Simulation summary

HfSe (P-6m2); r2SCAN; DOS within ~0.2 eV of EF: 0.075 states/eV per atom
rhombohedral VTaC2 (11-20) surface (R-3m, rhombohedral), 6.2 Å film; BLYP; DOS within ~0.2 eV of EF: 0.584 states/eV per atom
trigonal VWN2 (10-10) surface (P-3m1, trigonal), 7.3 Å film; PBE; DOS within ~0.2 eV of EF: 0.664 states/eV per atom
orthorhombic Co3Ir2 (001) surface (Immm, orthorhombic), 6.5 Å film; r2SCAN; DOS within ~0.2 eV of EF: 1.207 states/eV per atom; spin polarisation in the vicinity of the Fermi level: -40.31 %; maximum site-projected spin moment: 2.072 Bohr magnetons
rhombohedral NbHfCN (11-20) surface (R3m, rhombohedral), 7.9 Å film; r2SCAN; DOS within ~0.2 eV of EF: 0.368 states/eV per atom
Hf2Ti7 (Amm2), (010) surface, 20.4 Å film; LDA; DOS within ~0.2 eV of EF: 1.237 states/eV per atom
orthorhombic Si3C (110) surface (Imm2, orthorhombic), 12.9 Å film; PBEsol; DOS within ~0.2 eV of EF: 0.156 states/eV per atom
cubic AgLi3 (110) surface (Fm-3m, cubic), 6.8 Å film; PBEsol (remark: doubtful); DOS within ~0.2 eV of EF: 0.391 states/eV per atom
monoclinic NbSSe (Pm, monoclinic), ultrathin sheet, 2 layers; LDA; DOS within ~0.2 eV of EF: 0.779 states/eV per atom
MgAl4 (R-3m), (10-11) surface, 10.1 Å film; PBE (remark: doubtful); DOS within ~0.2 eV of EF: 0.415 states/eV per atom
PtFe3, film with its surfaces parallel to the (111) planes, about 9 Å thick, with Mn for the outermost Fe; PBE (remark: doubtful); DOS within ~0.2 eV of EF: 1.124 states/eV per atom; spin polarisation in the vicinity of the Fermi level: -58.08 %
GaSn (I-4m2), (100) surface, 8.3 Å film; LDA; DOS within ~0.2 eV of EF: 0.696 states/eV per atom